Computed values

compound & symmetry & case & functional & remark & result \\
\hline
CsCl-type HfRu & - & - & PW91 & - & electronic density of states near the Fermi level (within about 0.2 eV) 0.234 states/eV per atom; average Fermi velocity 7.239 10⁵ m/s \\
cubic NiAg & Pm-3m & - & SevenNet-l3i5 (machine-learned potential) & without LO-TO splitting & highest Γ-point phonon frequency 220 cm⁻¹ \\
tetragonal HfSiO$_{4}$ & I4$_{1}$md & at 15 GPa & LDA & - & effective mass of electrons 1.40 m_0 \\
tetragonal NaMnAs & P4/nmm & -1.2% biaxial strain in the (110) plane & PBEsol & - & ε$_{⊥}$ (normal to the (110) plane) 0.585 % \\